Calculated properties

According to PET-OMAD-S (machine-learned potential), BePbS₂ (No. 12) has a softest optical mode frequency at q = 0 (negative if unstable) of -245.6 cm^-1.
According to r2SCAN, Sc₂TiN₃ (No. 71) has a softest optical mode frequency at q = 0 (negative if unstable) of 223.6 cm^-1.